DFT results

According to r²SCAN, C on O's site next to La on Hf's site in monoclinic HfO2 [P21/c] (charge +3, at a 3-fold site of O, C1 symmetry, local vibrational mode: the 2nd highest of 3, mainly a stretch of O-C) (remark: its lab check passed, but had no case like this) has a harmonic isotopic shift Δν relative to ¹²C on ¹³C labeling of the defect's C atom of -31.0 cm-1 and a ¹⁶O → ¹⁸O isotope shift of the harmonic frequency for an O atom 1.32 Å from the defect C atom of -18.6 cm-1.

According to r²SCAN, a nearest-neighbor H_{i}–B_{In} pair in zinc blende InP [F-43m, No. 216] (charge +1, C3v symmetry, local vibrational mode: the highest of 10, mainly a stretch of P-H) has a deuterium isotopic shift Δν in the harmonic approximation (D substituted for the defect H) of -657.4 cm-1 and a harmonic frequency ratio r = ω(H)/ω(D) for deuterium substitution of the defect's hydrogen of 1.392.

At the r²SCAN level, a nearest-neighbor Si_{Ga}–Li_{Ga} pair in wurtzite GaN (charge 0, Cs symmetry, local vibrational mode: the highest of 11, mainly a stretch of N-Si) shows a change in harmonic wavenumber when the defect's silicon-28 atom is replaced by silicon-30 of -6.4 cm-1 and a change in harmonic vibrational frequency upon ¹⁵N labeling of one ¹⁴N located 1.73 Å from the Si of the defect of -20.0 cm-1.

According to r²SCAN, Si on Hf's site next to interstitial O in HfZrO4 [Pc] (polar orthorhombic phase, Hf and Zr in alternate (001) planes, charge -2, at a 3-fold site of O, C1 symmetry, local vibrational mode: the 2nd highest of 3 found about its light atoms, mainly a stretch of O-Si) (remark: its lab check passed, but had no case like this; may lie within the host's longitudinal optical band) has an isotopic shift in harmonic frequency when the defect's ¹⁶O is replaced by ¹⁸O of -3.1 cm-1, a change in harmonic wavenumber when the defect's silicon-28 atom is replaced by silicon-30 of -7.2 cm-1 and a ¹⁶O → ¹⁸O isotope shift of the harmonic frequency for an O atom 1.67 Å from the defect Si atom of -13.2 cm-1.

According to r²SCAN, a nearest-neighbor H_{i}–Ga_{Al} pair in theta-Al2O3 [C2/m, No. 12] (charge +1, C1 symmetry, local vibrational mode: the 2nd highest of 3, a bend or wag of H across its bonds to O and O) has a deuterium isotopic shift Δν in the harmonic approximation (D substituted for the defect H) of -392.5 cm-1 and a harmonic frequency ratio r = ω(H)/ω(D) for deuterium substitution of the defect's hydrogen of 1.378.

At the r²SCAN level, N on As's site next to O on As's site in zinc-blende GaAs [F-43m] (charge +1, Cs symmetry, local vibrational mode: the 2nd highest of 6) shows a harmonic wavenumber shift Δν for ¹⁵N-for-¹⁴N substitution at the defect's nitrogen atom of -13.8 cm-1.